Simulation summary

Compound, System, Method, Remark, Result
dissociation of adsorbed CH3N(CH2)CH2 into adsorbed CH2N(CH2)CH2 and H on Pt(111), -, r2SCAN+rVV10//rev-vdW-DF2, not checked against measurements, ΔE_rxn (species adsorbed separately) -0.41 eV
S adatom on the mixed Si/Ti-terminated TiSi(210) surface, "axes b < c < a, 1.0 S atoms/nm², most stable site", rev-vdW-DF2, -, Δz of S from the topmost clean-surface atoms (positive outward) 1.26 Å; nearest S–Si separation 2.18 Å; nearest S–Ti separation 2.42 Å; Bader charge on S -1.10 e